the reaction CH2CHCC* → CHCHCC* + H* on Al/Rh-terminated RhAl(110) was studied in RPBE//rev-vdW-DF2, where its forward activation barrier from the adsorbed reactant equals 0.76 eV.
Within r²SCAN, an O atom (bonded to 4 In at 2.06 to 2.52 Å) in amorphous In2O3 (pristine structure from quench run 4) (remark: such values missed their lab check; a learned potential made the glass; the sign means little, as η is near 1) is found to have a ¹⁷O quadrupole coupling constant (C_Q) of 3.37 MHz and a quadrupole asymmetry parameter η of 0.93.
gaseous GeF3I (name: trifluoroiodogermane) was studied in r2SCAN-D4//ωB97X-D3(BJ) (remark: not checked against measurements; probably a little low, as the bonds to iodine come out too short), where its vertical electron affinity EA_v equals 0.75 eV and its vertical detachment energy of the anion equals 3.49 eV.
Within LAK + Boltzmann transport with a constant mean free path, LaRhSi [P213, cubic] (r²SCAN geometry) (remark: not checked against measurements) is found to have an orbital magnetoresistance with the field perpendicular to the current (three-axis average, field × mean free path = 100 T nm) of 0.64 %, an orbital magnetoresistance with the field perpendicular to the current (three-axis average, field × mean free path = 1000 T nm) of 40 %, a longitudinal orbital magnetoresistance Δρ/ρ at Bℓ = 100 T nm, averaged over three axes of 0.28 % and a longitudinal orbital magnetoresistance Δρ/ρ at Bℓ = 1000 T nm, averaged over three axes of 12 %.
Within RPBE ΔSCF on r2SCAN+rVV10 geometries, an F atom (in C4F4; bonded to C; F-C 1.31 Å; one of 2 alike) of reacted hexafluorobutadiene (split into 2 × F (on Al) and C4F4 (on Al and Ni)) on bare NiAl(110) (coverage 1.08 per nm²) (remark: its lab check passed, but had no case like this; other products may be lower) is found to have a F 1s core-electron binding energy (CEBE) from E_F on a scale anchored to one measured line of 687.40 eV.
H2* dissociation to 2 H* on Ir(111) pre-covered with 6.8 I atoms/nm² (supercell area of 1.03 nm²) was studied in RPBE//rev-vdW-DF2 (remark: not checked against measurements; an adsorbed state may be short-lived), where its ΔE_rxn (species adsorbed separately) equals 0.28 eV.
the bond scission of adsorbed MoO(OH)F2 that gives MoO2F2* and H* on molybdenum (110) was studied in harmonic transition-state theory on optB88-vdW//rev-vdW-DF2 (remark: the same calculation in rev-vdW-DF2 missed its lab check on barriers), where its log10 k_fwd (s⁻¹) at 200 °C equals 6.4, its log10 k_fwd (s⁻¹) at 300 °C equals 7.6, its log10 k_fwd (s⁻¹) at 400 °C equals 8.4 and its log₁₀(k_−1/s⁻¹), reverse step, per site with θ = 1 for each reacting adsorbate, T = 300 °C equals -2.1.
diffusion of the Ti vacancy along the coincidence interface of C54 TiSi2(001) with Ru(0001) (matched at 1:3 surface cells, rotated by 29.9°, Ru strained by 2% and 1.4%, with a the shortest axis and c the longest) was studied in RPBE (remark: the same calculation in r2SCAN missed its lab check; an idealized interface), where its migration barrier E_m, [110] direction equals 2.20 eV, its in-plane hopping barrier perpendicular to [110] equals 2.28 eV, its lowest activation energy for migration along the boundary minus that in the bulk equals -1.37 eV and its migration barrier in the easiest direction minus the bulk's, plus the segregation energy equals -2.41 eV.
the aqueous equilibrium [MoO3(OH)]⁻ + C2H5NO2 ⇌ [MoO3(C2H4NO2)(H2O)]⁻ (ligand, in any protonation state: glycinate) was studied in r2SCAN-D4/SMD//B3LYP-D4 with no outer waters (remark: not checked against measurements, and ωB97M-V/SMD's mean absolute error on binding constants is 8.1 log units), where its base-10 logarithm of the equilibrium constant at 25 °C equals -1.6.
aluminum oxide (Al2O3) [R-3c, rhombohedral] (corundum structure, equibiaxial tensile strain in the (0001) plane, out-of-plane stress relaxed) was studied in r²SCAN (remark: not checked against measurements; approximate; only a few wavevectors were tested), where its true stress at the onset of the first instability (elastic) equals 53.2 GPa and its equibiaxial engineering strain at the onset of instability equals 14.8 %.
Co(CH2CHCH2)(CO)* → Co(CO)* + CH2CHCH2* on Si-terminated CoSi2(111) was studied in harmonic transition-state theory on rev-vdW-DF2 (remark: this method missed its lab check on barriers), where its log10 k_fwd (s⁻¹) at 200 °C equals 7.2, its log10 k_fwd (s⁻¹) at 300 °C equals 8.4, its log10 k_fwd (s⁻¹) at 400 °C equals 9.3 and its log₁₀(k_−1/s⁻¹), reverse step, per site with θ = 1 for each reacting adsorbate, T = 300 °C equals 5.3.
The removal of one surface atom as SiF4(g) on 4H-SiC(0001), with one OH on each top Si atom, after replacing 12.2 OH per nm² by F (0.98 nm² cell) was studied in rev-vdW-DF2//r2SCAN+rVV10 (remark: not checked against measurements; a rebuilt layer, which a real surface needn't reach; an upper bound; on the hexagonally stacked one of this polytype's two terraces; the starting surface has a lower form), where its removal energy at the easiest site found, with any ligands taken from the surface equals 8.74 eV.